Computed values

Formula, Case, Functional, Effective coordination number of hafnium, Average bond length of Hf [Å], Effective coordination number of oxygen, Average bond length of O [Å], Effective coordination number of selenium, Average bond length of Se [Å]
anion-site Se-doped P21/c monoclinic HfO2 at 1.56% of anion sites, "supercell of Hf32O63Se, σ_ij = 0 for all components", r²SCAN+rVV10, 6.7, 2.132, 3.4, 2.131, 3.6, 2.549